Calculated properties

PbBrI (P21/m), +2% isotropic strain within the (100) plane by r2SCAN+rVV10 → volume per atom 40.2 Å3/atom
In3Ga3Sb2P4 (Cm), -0.8% isotropic strain within the (001) plane by DFT-HSE06 → computed direct gap Eg,dir 0.744 eV